Formula, Symmetry, Theory, Result
CsK2TeCl, Cmcm, r2SCAN+rVV10, electron effective mass mn* (density of states) 0.36 m_0; effective density of states for electrons at T = 300 K 5.5e+18 per cm³; gap to the next-higher conduction band 1.14 eV; effective mass of holes 1.7 m_0; valence band DOS mass 5.2 m_0; effective DOS Nv (T = 300 K) 2.9e+20 per cm³
Au1 Ba1 S3 Y1, "Cmcm, no. 63", r²SCAN, electron effective mass mn* (density of states) 1.0 m_0; effective density of states for electrons at T = 300 K 2.6e+19 per cm³; gap to the next-higher conduction band 0.13 eV; effective mass of holes 0.99 m_0; valence band DOS mass 1.1 m_0; effective DOS Nv (T = 300 K) 2.9e+19 per cm³
Na2Mn2Br7, C2/m, r2SCAN+U+rVV10, electron effective mass mn* (density of states) 1.1 m_0; effective density of states for electrons at T = 300 K 2.7e+19 per cm³; E(next same-spin CB) − E(lowest CB) 4.76 eV; separation between Ec↑ and Ec↓ 3.19 eV; effective mass of holes 2.2 m_0; valence band DOS mass 2.8 m_0
Mg1 Sb1, "Pbca, no. 61", r2SCAN+rVV10, electron effective mass mn* (density of states) 1.1 m_0; effective density of states for electrons at T = 300 K 3e+19 per cm³; gap to the next-higher conduction band 0.00 eV; effective mass of holes 0.47 m_0; valence band DOS mass 0.89 m_0; effective DOS Nv (T = 300 K) 2.1e+19 per cm³
K6OCl4, R-3c, r2SCAN+rVV10, electron effective mass mn* (density of states) 0.47 m_0; effective density of states for electrons at T = 300 K 8e+18 per cm³; gap to the next-higher conduction band 1.46 eV; effective mass of holes 21 m_0; valence band DOS mass 16 m_0; effective DOS Nv (T = 300 K) 1.6e+21 per cm³
Ac2 H2 I1 P1, "P-3m1, no. 164", r²SCAN, electron effective mass mn* (density of states) 1.8 m_0; effective density of states for electrons at T = 300 K 5.9e+19 per cm³; gap to the next-higher conduction band 1.55 eV; effective mass of holes 0.55 m_0; valence band DOS mass 1.3 m_0; effective DOS Nv (T = 300 K) 3.9e+19 per cm³
Bi1 P1 Sr2 Zn1, "P2_1/m, no. 11", r2SCAN+rVV10, electron effective mass mn* (density of states) 1.8 m_0; effective density of states for electrons at T = 300 K 6.1e+19 per cm³; gap to the next-higher conduction band 0.00 eV; effective mass of holes 0.15 m_0; valence band DOS mass 0.29 m_0; effective DOS Nv (T = 300 K) 4e+18 per cm³
F6 H1 Sn1 Tl1, "P1, no. 1", r²SCAN, electron effective mass mn* (density of states) 0.83 m_0; effective density of states for electrons at T = 300 K 1.9e+19 per cm³; gap to the next-higher conduction band 2.40 eV; effective mass of holes 4.0 m_0; valence band DOS mass 8.3 m_0; effective DOS Nv (T = 300 K) 6e+20 per cm³
La1 Na3 Se6 Sm2, "C2/m, no. 12", r2SCAN+rVV10, electron effective mass mn* (density of states) 1.3 m_0; effective density of states for electrons at T = 300 K 3.5e+19 per cm³; gap to the next-higher conduction band 0.37 eV; effective mass of holes 1.2 m_0; valence band DOS mass 3.6 m_0; effective DOS Nv (T = 300 K) 1.7e+20 per cm³
I2 Pb1 Sb1 Y1, "P3m1, no. 156", r2SCAN+rVV10, electron effective mass mn* (density of states) 3.7 m_0; effective density of states for electrons at T = 300 K 1.8e+20 per cm³; gap to the next-higher conduction band 1.19 eV; effective mass of holes 0.51 m_0; valence band DOS mass 0.48 m_0; effective DOS Nv (T = 300 K) 8.2e+18 per cm³
Co1 Rh1 Sn2 Ta2, "Pm, no. 6", r²SCAN, electron effective mass mn* (density of states) 1.4 m_0; effective density of states for electrons at T = 300 K 4.3e+19 per cm³; gap to the next-higher conduction band 0.19 eV; effective mass of holes 1.5 m_0; valence band DOS mass 2.1 m_0; effective DOS Nv (T = 300 K) 7.5e+19 per cm³
C16H14NPS2, "Pc, no. 7", r2SCAN+rVV10, electron effective mass mn* (density of states) 11 m_0; effective density of states for electrons at T = 300 K 9.3e+20 per cm³; gap to the next-higher conduction band 0.00 eV; effective mass of holes 25 m_0; valence band DOS mass 12 m_0; effective DOS Nv (T = 300 K) 1.1e+21 per cm³
Co1 Fe3 Li4 O16 P4, "Pm, no. 6", r2SCAN+U, electron effective mass mn* (density of states) 12 m_0; effective density of states for electrons at T = 300 K 1.1e+21 per cm³; E(next same-spin CB) − E(lowest CB) 0.56 eV; separation between Ec↑ and Ec↓ 0.86 eV; valence band DOS mass 16 m_0; effective DOS Nv (T = 300 K) 1.5e+21 per cm³
BaZrSe3 (barium zirconium selenide), "Pnma, no. 62", r2SCAN+rVV10, electron effective mass mn* (density of states) 0.60 m_0; effective density of states for electrons at T = 300 K 1.2e+19 per cm³; gap to the next-higher conduction band 0.00 eV; effective mass of holes 0.66 m_0; valence band DOS mass 1.2 m_0; effective DOS Nv (T = 300 K) 3.1e+19 per cm³
Ce1 Na2 Np1 Te4, "P2/m, no. 10", r2SCAN+rVV10, electron effective mass mn* (density of states) 0.96 m_0; effective density of states for electrons at T = 300 K 2.4e+19 per cm³; E(next same-spin CB) − E(lowest CB) 0.00 eV; separation between Ec↑ and Ec↓ 0.35 eV; valence band DOS mass 19 m_0; effective DOS Nv (T = 300 K) 2e+21 per cm³
Cd1 F6 K1 Rh1, "Imma, no. 74", r²SCAN, electron effective mass mn* (density of states) 4.8 m_0; effective density of states for electrons at T = 300 K 2.6e+20 per cm³; gap to the next-higher conduction band 0.96 eV; effective mass of holes 4.7 m_0; valence band DOS mass 10 m_0; effective DOS Nv (T = 300 K) 8.3e+20 per cm³